Simulation summary

RPBE predicts that grain-boundary O in bcc Mo, S3 (112)[11̄0] symmetric tilt boundary (0.73 nm² per solute atom) (remark: the same calculation in r2SCAN missed its lab check) has a segregation energy from an interstitial site in bulk Mo (negative if bound) (most stable site) of -1.38 eV.